{"compound": "hydroxylated (101) surface of α-cristobalite SiO₂, 4.9 OH nm⁻², all single silanols", "system": "reaction O-Si(nPr)Cl2* + H2O + H2O → O-Si(nPr)Cl(OH)* + HCl + H2O (co-reactant's ligand exchange; following O-H* + Si(nPr)Cl3 → O-Si(nPr)Cl2* + HCl; the grafted Si is bonded to one O of the surface), 1.63 nm² cell", "method": "HSE06-D3(BJ)//r2SCAN+rVV10", "remark": "not checked against measurements", "co-adsorption energy of both molecules before reaction (negative if bound) [eV]": -1.15, "reaction energy (from the separated reactants to the separated products) [eV]": -0.16, "reaction energy (from the separated reactants to the separated products, at the best site found) [eV]": -0.27, "reaction energy (from the separated reactants to the adsorbed products, before desorption) [eV]": -0.99, "desorption energy of both gaseous products [eV]": 0.83}
{"compound": "Si(110):H (1 H per top Si)", "system": "etch step (*Si)(*SiH)2Si(OH) + H2O(g) + NH3(g) → (*Si)(*SiH)Si(OH)2 + *SiH2 + NH3(g) (H2O breaking the Si-Si chain bond, with NH3 as the proton's relay), 1.25 nm² cell", "method": "rev-vdW-DF2//r2SCAN+rVV10", "remark": "not checked against measurements", "co-adsorption energy of both molecules before reaction (negative if bound) [eV]": -0.92, "reaction energy (from the separated reactants to the separated products) [eV]": 0.32, "reaction energy (from the separated reactants to the separated products, at the best site found) [eV]": 0.21, "reaction energy (from the separated reactants to the adsorbed products, before desorption) [eV]": -0.22, "desorption energy of the gaseous product [eV]": 0.54}
{"compound": "(2×1) Ge(100) with one hydrogen atom chemisorbed on each atom of the surface dimers", "system": "etch step (*Ge)2(*GeH)GeF + HF(g) + NH3(g) → (*Ge)2GeF2 + *GeH2 + NH3(g) (HF breaking the Ge-Ge dimer bond, with NH3 as the proton's relay), 1.28 nm² cell", "method": "HSE06-D3(BJ)//r2SCAN+rVV10 with a ωB97M-V cluster correction", "remark": "not checked against measurements", "co-adsorption energy of both molecules before reaction (negative if bound) [eV]": -0.97, "reaction energy (from the separated reactants to the separated products) [eV]": -0.65, "reaction energy (from the separated reactants to the adsorbed products, before desorption) [eV]": -0.91, "desorption energy of the gaseous product [eV]": 0.26}
{"compound": "β-Si₃N₄(0001) surface with 6.0 NH₂ and 6.0 NH groups per nm²", "system": "etch step (*N)2(*NH)SiF + H2O(g) + H2O(g) → (*N)2SiF(OH)···*NH2 + H2O(g) (H2O adding across the Si-N back bond (to *NH), with a second H2O as the proton's relay), 1.50 nm² cell", "method": "rev-vdW-DF2//r2SCAN+rVV10", "remark": "not checked against measurements", "co-adsorption energy of both molecules before reaction (negative if bound) [eV]": -0.89, "reaction energy (from the separated reactants to the separated products) [eV]": 0.61, "reaction energy (from the separated reactants to the adsorbed products, before desorption) [eV]": 0.20, "desorption energy of the gaseous product [eV]": 0.42}